| compound | space group | case | method | remark | result |
|---|---|---|---|---|---|
| MgO | Fm-3m | Pb on Mg's site, charge +1, spin 1/2, about Oh symmetry, nucleus: Pb with 6 O at 2.24 Å, part of the defect and with the most spin | DD-PBE0 on HSE06 geometries | the isotropic part lacks core polarization | ²⁰⁷Pb isotropic hyperfine constant A_iso 43097 MHz; anisotropic ²⁰⁷Pb hyperfine constant b (A∥ = a + 2b) 0.00 MHz |
| Si3H8* → SiH3SiH2* + SiH3* on Cl-precovered, Si-terminated NbSi2(10-12) (9.1 Cl/nm²) | - | slab area 1.53 × 10⁻¹⁴ cm² per cell | optB88-vdW//rev-vdW-DF2 | the same calculation in rev-vdW-DF2 missed its lab check on clean surfaces' barriers; the layer has a lower arrangement that the search missed; the surface itself rearranges; the layer rearranges into a higher form than its reference, and a lower one may exist; the search may have missed a lower arrangement of the layer; may include a further rebuilding of the surface; getting through the layer probably has a higher barrier; only an estimate, as no saddle converged; it binds differently on the clean surface; the clean surface's value is doubtful | transition-state energy relative to that on the clean surface, both referenced to the gas phase 2.37 eV |
| wurtzite GaN | P63mc | Mn on Ga's site next to P on N's site, charge +2, spin 1, about C3v symmetry, nucleus: Ga with 4 N at 1.92 to 2.04 Å, 3.25 Å from the atom with the most spin, mean of 6 alike | DD-PBE0 on HSE06 geometries | - | nuclear quadrupole coupling constant (NQCC) of gallium-69 28.4 MHz; Voronoi atomic spin population ρ 0.006 electrons |
| the reaction Ru(chd)(CO)3* → Ru(cyclo[CH2CHCHCHCHCH])(CO)3* + H* on Ru(10-15) | - | chd: 1,3-cyclohexadiene | harmonic transition-state theory on RPBE//rev-vdW-DF2 | an adsorbate's ring lies on the surface, and has nearly left its metal; the barrier may be far too high, as the path may not begin at the reactant's lowest pose; it probably has a faster way to split | 300 °C reverse rate constant per site at unit coverages, log10(k/s⁻¹) -4.8 |
| Be | #194 | fully relaxed (0001)[1-100] shear deformation | DFT (PBEsol) | - | shear stress (true) at 1.4% applied shear strain 2.34 GPa; shear stress (true) at 3.5% applied shear strain 5.78 GPa; shear stress (true) at 7% applied shear strain 11.1 GPa; shear stress (true) at 10.5% applied shear strain 15.3 GPa; shear stress (true) at 12.2% applied shear strain 16.5 GPa; shear stress (true) at 14% applied shear strain 16.9 GPa |
| clean Cu(100) | - | N atom (in NH2; bonded to 2 H, and to 2 Cu of the surface; one of 2 alike) of the adsorbed product of the step N2H4 → NH2* + NH2* (N2H4 dissociates at its N-N bond), θ = 0.99 nm⁻² | r2SCAN ΔSCF on r2SCAN+rVV10 geometries | the product may have lower forms | binding energy of the N 1s photoemission line (zero at the Fermi level, calibrated using one measured line) 397.61 eV |
| β-Ga2O3 | C2/m | Ti on Ga's site next to a vacancy of O, on the Ga site with 6 O neighbours at a mean 2.00 Å and the O site with 4 Ga neighbours at a mean 2.01 Å, net spin 1 μB at charge +2 and 0 μB at charge +1, in a metastable form at charge +1 | HSE06 hybrid DFT | one charge is never the lowest (negative U); it has rearranged away from the named sites; the pair isn't bound at some charges; such energies were too low in their lab check | vertical absorption energy for exciting an electron from the defect at charge +1 to the conduction band 2.97 eV |
| NH3-mediated hydrolytic cleavage of the Si–Si bond of the silicon model cluster SiH(OH)2-SiH3 in water | - | explicit solvation by 3 further H2O, 1 mol dm⁻³ etchant, associative mechanism as an alternative to the lowest route found | ωB97M-V/C-PCM//B3LYP-D4 | this method missed its lab check | Gibbs free energy of activation ΔG‡ at 25 °C for the greatest climb from the reactants or any previously reached minimum 52.6 kJ mol⁻¹ |
| layered hexagonal (held flat) AlN with Ca on 16.7% of the cation sites and Si on 16.7% of the cation sites | - | clamped to the wurtzite phase's (0001) plane at -1% biaxial strain, one quasi-random Al32Ca8Si8N48 cell | r2SCAN+rVV10 | - | mean atomic charge of Al from Bader analysis 2.49 e; mean atomic charge of Ca from Bader analysis 1.41 e; mean atomic charge of Si from Bader analysis 3.12 e; mean atomic charge of N from Bader analysis -2.42 e |
| amorphous HfO2 with 6.7 OH per nm², then modified (added HCl: 6.7 per nm²) | - | recoil ejection of H3O from the surface, kick along the outward normal to the group H3O as a whole, which has no covalent bonds to the surface and whose O lies 0.41 Å below the highest atom, 1.19 nm² cell at 0 K, one trajectory after a recoil of 3.361 eV, the departing fragment being the kicked atoms with any ligands that hung on them, less any that have broken away | r2SCAN molecular dynamics | may be off, as the trajectory didn't conserve energy well; a learned potential made the glass | rise of the departing fragment at 102.64 fs 3.51 angstrom; rise of the departing fragment at 126.38 fs 4.01 angstrom |
| interstitial hydrogen near the interfaces of SiO2 with the two polar faces of GaN | - | in a-SiO2, 1.8 Å from interface 1 with the Ga face (0001) of GaN, relaxed with 1 O bond(s) at charge +1 and 1 Si bond(s) at charge -1 | r2SCAN meta-GGA | one site in one model; shallow levels aren't counted; includes a wider rearrangement of the stack; its depth differs with its charge | stable charge state q at E_F = E_V (GaN) 1 e; most stable defect charge when the Fermi energy is at the bottom of the GaN conduction band -1 e |
| the reaction CoCp(CO)2* → Co(cyclo[CCHCHCHCH])(CO)2* + H* on Co/Si-terminated CoSi(100) precovered with 14.1 Si per nm² | - | 1.56 nm² cell | harmonic transition-state theory on r2SCAN+rVV10//rev-vdW-DF2 | the same calculation in rev-vdW-DF2 missed its lab check on clean surfaces' barriers; the surface itself rearranges; the barrier may be too high, as the path starts above the reactants' lowest state; the slab's lower magnetic state isn't used; may be too fast, as any rise to the separated fragments isn't counted | log10 of the forward rate coefficient in s⁻¹ at 200 °C 0.0; log10 of the forward rate coefficient in s⁻¹ at 300 °C 2.5; log10 of the forward rate coefficient in s⁻¹ at 400 °C 4.3 |
| the reactant complex of the gas-phase ligand exchange ReF6 + AlH3 → ReHF5 + AlH2F | - | doublet | r2SCAN-D4//ωB97X-D3(BJ) | not checked against measurements; strong spin-orbit coupling is left out | enthalpy at 298 K with respect to the infinitely separated reactants -33.8 kJ mol⁻¹ |
| monoclinic ZrO2 | #14 | carbon dopant on an oxygen site complexed with a carbon dopant on an oxygen site, charge -1, spin 1/2, on the O site with 4 Zr at a mean 2.21 Å and the O site with 3 Zr at a mean 2.09 Å, about C1 symmetry, nucleus: Zr with 5 O at 2.04 to 2.51 Å and 2 C at 2.14 to 2.18 Å, 2.18 Å from the atom with the most spin | PBEsol on HSE06 geometries | hardly checked against measurements for such a metal; this charge is never the stable one; the orbital term is left out, and may be large; the isotropic part lacks core polarization | axial hyperfine parameter b of ⁹¹Zr (defined by A∥ = a + 2b) 0.86 MHz |
| ordered Ga0.5Al0.5Sb | #115 | silicon dopant on an antimony site, ordered compound, μ_i set to the pure elements | HSE06 hybrid DFT | not checked against measurements | formation energy with the Fermi level at midgap 0.80 eV; q minimizing the formation energy E_f(q) at E_F = E_g/2 above the VBM -1 e; energy of formation for net charge -1 with the electron chemical potential at the VBM 1.35 eV |
| tetragonal (P42/nmc) phase of Hf0.5Zr0.5O2 doped with Sr on 6.25% of cation sites, with 3.12% of the O sites vacant for charge compensation | - | polar-phase (111) in-plane lattice, ε_∥ = +2%, this phase in its lowest-energy epitaxial orientation, single quasirandom Hf15Zr15Sr2O62 supercell | r2SCAN+rVV10 | the tetragonal cell is distorted, and is tetragonal only on average | (σ_xx + σ_yy)/2 with z along the plane normal, tensile positive 4.1 GPa |
| Ge dangling bond back-bonded to three O atoms near the GeO2/Ge(001) interface | - | 3.7 Å into the amorphous GeO2 from interface 2, total charge 0, reaction: Ge• + H2O → Ge-OH + H | LC-ωPBE | one path at one site in one model; the released atom ends up bonded, not free; the reactants have a lower arrangement; not checked against measurements | energy of the initial state with respect to the neutral dangling bond plus free H2O -0.11 eV |
| RuSi | #221 | migration of the bromine interstitial, Br displaces a lattice Si atom and takes its site en route, HBr and H2 partial pressures of 1 bar each, dilute-solution approximation, compound formation neglected | r2SCAN + harmonic transition-state theory | not checked against measurements; the small cell strains the interstitial, raising its energy; the small cell strains the saddle, raising its energy; one saddle of the network is mostly a move of host atoms, with an assumed prefactor; the barrier differs much at the rougher settings that chose the path | log10 permeability in atoms/(m·s) at 100 °C -153.3; log10 permeability in atoms/(m·s) at 400 °C -77.3; log10 permeability in atoms/(m·s) at 800 °C -42.0 |
| Ca on Ga's site near the interface of Al2O3 on GaN(0001) | - | 3.3 Å into the GaN from interface 1, the Ga face, (0001), of GaN against Al2O3 | HISS | one site in one model; a metastable level in HSE06; involves a charge at which the stack's own anions bond to each other; the same calculation in HSE06 missed its lab check | E(+1/0) − E_V, with E_V of GaN 1.15 eV |
| Si0.5Ge0.5(100) with every Si–Ge dimer saturated by OH (on Si) and H (on Ge), adjacent dimers in a row oppositely oriented | - | surface Si atom (bonded to O, Si and Ge, and to F of the adsorbate; 1.5 Å below the adsorbate-free surface's top heavy atom) beside reacted XeF2 (split into Xe (with no bond to the surface), F (on Ge) and F (on Si)), θ = 0.82 nm⁻² | r2SCAN on r2SCAN+rVV10 geometries | one random arrangement of the alloy; other products may be lower | Bader effective charge of silicon in the ground state 1.66 e; atoms-in-molecules (AIM) charge on Si with the core vacancy present and its charge counted 1.12 e |
| HfZrO4 | Pc | C on O's site next to Si on Hf's site, polar orthorhombic phase, Hf and Zr in alternate (001) planes, charge -1, spin 1/2, on the O site with 2 Hf and 2 Zr at a mean 2.19 Å, about C1 symmetry, nucleus: O with 1 Si at 1.68 Å and 2 Zr at 2.07 to 2.27 Å, 2.64 Å from the atom with the most spin | r2SCAN on HSE06 geometries | this charge is never the stable one | eQV_zz/h at the ¹⁷O nucleus 2.99 MHz; Voronoi atomic spin population ρ 0.033 electrons |
| a-SiO2 terminated by OH at an areal density of 4.1 nm⁻² | - | band of the Si-O stretch of OH bonded to Si (the higher in wavenumber of 2 such; 2 modes per cell) at the reacting site after the step O-H* + Hf(NEtMe)4 → O-Hf(NEtMe)3* + HNEtMe, computational cell 1.5 nm² in area | rev-vdW-DF2 | not checked against measurements; one small patch, and a learned potential made the glass; the product may have lower forms | infrared intensity I_⊥ (per cell, field perpendicular to the surface plane) 33 km/mol |
| RuO2 | #136 | phosphorus interstitial, most stable site, P next to 3 O, host Ru displaced off the lattice sites | r2SCAN meta-GGA | run without spin, though r2SCAN would give the crystal moments | lowest of the three local vibrational mode energies of P (host atoms fixed) 70 meV; energy quantum of the second-highest of the three localised phosphorus vibrations with the host held fixed 81 meV; highest P vibrational frequency ħω in the rigid-lattice approximation 84 meV |
| (0001)-oriented α-Al2O3 with a hydroxylated surface (15.3 bridging OH sites/nm²) | - | band of the Al-O stretch of OH bonded to two Al and Hf (mixed with the motion of the slab's own bonds; antisymmetric Al-O stretch of OH bonded to two Al; the lower in wavenumber of 2 such; one mode per cell) at the reacting site before the step O-H* + (O)2HfCl2* → (O)3HfCl* + HCl (earlier: HfCl4 binds at O-H and loses Cl as HCl, then the grafted group loses Cl as HCl to another O-H), computational cell 1.4 nm² in area | r2SCAN+rVV10 | such values missed their lab check in r2SCAN+rVV10; less sure, as it couples to atoms that were held | harmonic frequency 603 1/cm |